Computed values

Compound & Space group & System & Functional & Remark & Result \\
\hline
Na3Cl2Br & P-6m2 & - & PW91 & - & reciprocal of the direction-averaged inverse hole effective mass 1.148 m_0; modulus of rigidity (Hill average) 8.99 GPa; Young's modulus (Voigt–Reuss–Hill average) 24.02 GPa; elastic stiffness constant C$_{11}$ 39.18 GPa; elastic stiffness constant C$_{12}$ 18.65 GPa \\
Ni$_{2}$Si & I4/mmm & same cell size and shape as Pt$_{2}$Si & DFT-PBEsol & - & wavenumber of the lowest-lying optical phonon at the Brillouin zone centre (negative if imaginary) 119.0 cm-1 \\
NbWSe$_{4}$ & C2/m & -1% (100) biaxial strain & DFT-r2SCAN & - & calculated bandgap 0.0 eV \\
SnHg3S3Te & Pmm2 & - & rev-vdW-DF2 & - & E$_{form}$ -0.2 eV per atom \\
LuScSi$_{2}$O$_{7}$ & C2 & - & DFT-HSE06 & doubtful & calculated lowest direct bandgap 5.277 eV \\
α-CdSO4 & Pmn21 & - & HSE06@PBE & - & calculated lowest direct bandgap 5.479 eV \\
MnFePtNi$_{5}$ & Imma & - & DFT-PBEsol & - & E$_{form}$ -0.1 eV per atom \\
SbTaP₂Cl₂ & P-6m2 & - & PBE+D3(BJ) & - & average volume per atom 23 Å³/atom \\
CSnO$_{4}$ & C2 & - & DFT (LDA) & - & reciprocal of the direction-averaged inverse hole effective mass 2.602 m_0 \\
Sc2InAlN4 & Pmmm & at 20 GPa & DFT (LDA) & - & reciprocal of the direction-averaged inverse hole effective mass 0.454 m_0 \\
ScAlN$_{2}$ & Pna2$_{1}$ & -0.75% (100) biaxial strain & SevenNet-0 (machine-learned potential) & doubtful: it relaxed to a cell whose proportions differ from the given one's by over 8% & average volume per atom 12 Å³/atom \\
Ga$_{5}$Al$_{3}$N$_{8}$ & Cm & ε_[001] = -1.5%, uniaxial & DFT-PBEsol & - & average volume per atom 11 Å³/atom \\